Computed values

[SCAN] Ba₂CoB₂O₆ in No. 166: spin polarization ratio near the Fermi energy = -100 %, maximum local spin moment = 2.680 μB